Simulation summary

[DFT-PBEsol] orthorhombic TaNbO5 in Pmm2, biaxial ε_∥ = -1%, (001) plane: direction-averaged hole mass m_h (harmonic mean) = 1.915 m_e